Calculated properties

[LAK on r2SCAN geometries] melt-quenched amorphous InGaZnO₄ (quench rate 3 K/ps), O atom (neighbours Zn at 1.94 Å (which has 4 O), Zn at 1.96 Å (5 O), In at 2.30 Å (5 O); 2.32 Å from the defect) at interstitial H (charge 0; as H on metal; nearest metals Zn at 1.8 Å, Zn at 1.9 Å, Ga at 2.5 Å, Zn at 2.8 Å and Ga at 3.2 Å) (remark: a learned potential made the glass; the structure isn't a minimum in HSE06; this form is never the stable one in HSE06): isotropic component of the ¹⁷O hyperfine tensor = -51.0 MHz, smallest-magnitude ¹⁷O A-tensor principal component = -20.0 MHz, principal value of A(¹⁷O) with the second-largest magnitude = -21.0 MHz, ¹⁷O hyperfine tensor eigenvalue of greatest magnitude = -113 MHz